Calculated properties

compound, theory, valence offset (film less substrate) [eV], conduction offset (film less substrate) [eV]
cubic Ge(110) with an orthorhombic LaInO₃(100) overlayer, r²SCAN+rVV10 with HSE06 band edges, -2.76, 0.916